Formula; Space group; System; Functional; Result
Ca2TiGeN4; I-4; -3% biaxial strain in the (001) plane, other dimensions held; PET-OMat-S+D3(BJ) (machine-learned potential); "elastic strain energy 27.49 meV per atom; average in-plane stress (σ_xx + σ_yy)/2 (tensile > 0) -11.44 GPa"
InGaSe₂; -; freestanding sheet, +0.8% uniaxial strain along the shortest lattice vector; PBEsol; "elastic strain energy 0.347 meV per atom; 2D uniaxial stress σ (positive in tension) 0.429 N/m"
Ge₇Sn; P3m1; under biaxial strain of +3% in the (0001) plane; SevenNet-l3i5 (machine-learned potential); "elastic strain energy 11.93 meV per atom; average in-plane stress (σ_xx + σ_yy)/2 (tensile > 0) 2.428 GPa"
InGa₂P₃; I4̄m2; +6.75% shear deformation between [100] and [001]; MACE-MPA-0 (machine-learned potential); "elastic strain energy 15.09 meV per atom; shear stress 3.144 GPa"
hawleyite (cadmium sulfide); -; +1.5% shear deformation between [001] and [110]; PBEsol; "elastic strain energy 0.457 meV per atom; shear stress 0.392 GPa"
RuCoNiSi₆; P3m1; under biaxial strain of -0.75% in the (0001) plane; PET-OMat-S (machine-learned potential); "elastic strain energy 0.639 meV per atom; average in-plane stress (σ_xx + σ_yy)/2 (tensile > 0) -1.035 GPa"
Si₂C₃; I4̄m2; [001] axis strained uniaxially by -2.4%; GFN1-xTB (tight binding); "elastic strain energy 5.639 meV per atom; applied uniaxial stress (σ > 0 for tension) -7.368 GPa"
RuPtNi₂Ge₄; Pm; under biaxial strain of +1.2% in the (001) plane; MACE-MPA-0 (machine-learned potential); "elastic strain energy 2.427 meV per atom; average in-plane stress (σ_xx + σ_yy)/2 (tensile > 0) 2.137 GPa"